First-principles data

- Sr2CaAu2 [P4/mbm, no. 127]: r²SCAN mean Bader basin volume (Sr) 21.8 Å³, mean Bader basin volume (Ca) 25.8 Å³, mean Bader basin volume (Au) 41.8 Å³